Calculated properties

Compound & System & Theory & Remark & Fermi contact term of the ¹¹⁹Sn hyperfine interaction [MHz] & Anisotropic part (A∥ − a)/2 of the ¹¹⁹Sn hyperfine interaction [MHz] \\
\hline
rutile SnO2 & Fe_Sn defect, charge -1, spin 5/2, about D2h symmetry, nucleus: Sn with 6 O at 2.06 to 2.07 Å, 5.86 Å from the atom with the most spin, mean of 4 alike & DD-PBE0 on HSE06 geometries & the isotropic part lacks core polarization & 0.68 & -0.14 \\